DFT results

We ran GGA-PBE on HfTiGeSi$_{3}$ (C2, no. 5) and found that its density of states within about 0.2 eV of the Fermi energy is 0.343 states/eV per atom.
When Si6C4SnGe (P1) (+1% biaxial strain in the (001) plane) is calculated with r²SCAN, the lattice parameter a is 3.226 Å, the unit-cell edge length b is 5.716 Å, the c is 9.174 Å, the density ρ is 4.067 g cm⁻³, the mean nearest-neighbor separation is 2.011 Å and the shortest bond length from Sn to its first coordination sphere is 2.480 Å.
We ran GGA-PBEsol on Fe4Co (R-3m) (-3.6% biaxial strain in the (0001) plane) (remark: doubtful) and found that its lattice parameter a is 2.318 Å, its c is 29.96 Å, its density ρ is 10.08 g cm⁻³, its mean nearest-neighbor separation is 2.318 Å, its shortest bond length from Fe to its first coordination sphere is 2.318 Å and its largest Fe–ligand distance in the first coordination shell is 2.418 Å.
When a 2D sheet of germanium selenide (GeSe) (+2% biaxial strain in its plane) is calculated with GGA-PBEsol, the wavenumber of the lowest-lying optical phonon at the Brillouin zone centre (negative if imaginary) is 63.12 cm^-1.
We ran PBE+D4 on MgCdS$_{2}$ (P3m1, no. 156) (+4.5% uniaxial strain along [11-20], other dimensions held) and found that its energy relative to the unstrained structure is 11.30 meV/atom and its uniaxial stress (tension positive) is 3.517 GPa.
When CoNiSi$_{4}$ (C2/m, no. 12) (-4.5% biaxial strain in the (010) plane, other dimensions held) is calculated with GGA-PBE (remark: doubtful), the energy relative to the unstrained structure is 74.98 meV/atom.
When V$_{3}$Sb$_{2}$ (R$\bar{3}$m, no. 166) is calculated with GGA-PBEsol, the atomic volume is 17.7 A^3/atom.
When Fe$_{3}$CoB$_{4}$ (Pm, no. 6) is calculated with PET-OMat-S (machine-learned potential) (remark: without LO-TO splitting), the highest Γ-point phonon frequency is 744 cm^-1.
We ran GGA-PBEsol on La$_{3}$Al (Pm$\bar{3}$m, no. 221) (on the lattice of La3In) and found that its density of states within about 0.2 eV of the Fermi energy is 1.360 states/eV per atom, its average v$_{F}$ is 3.168 10⁵ m/s, its shear modulus (VRH average) is 20.08 GPa, its Hill Young's modulus E$_{H}$ is 50.77 GPa, its single-crystal elastic constant C11 is 55.71 GPa and its single-crystal elastic constant C12 is 26.05 GPa.
When VNbO4 (Cmmm) is calculated with LDA (remark: doubtful: it includes the strain energy of another functional's geometry), the E$_{f}$ is -2.76 eV atom⁻¹.
When trigonal Se (P3221) (+2.4% biaxial strain in the (0001) plane, other dimensions held) is calculated with PBE+D3(BJ), the mean nearest-neighbor separation is 2.436 Å, the shortest bond length from Se to its first coordination sphere is 2.436 Å and the largest Se–ligand distance in the first coordination shell is 2.436 Å.
We ran HSEsol on a 2D sheet of Mo$_{3}$WSe$_{8}$ and found that its ionization potential is 5.45 eV.